cubic InAs (F$\bar{4}$3m) was studied in HSE06 with spin-orbit coupling, where its E$_{inv}$ (HSE06, negative for inverted bands) equals 0.31 eV, its spin-orbit splitting of the valence top by HSE06 equals 0.39 eV and its height of the fourfold level over the branch point by HSE06 equals -0.42 eV.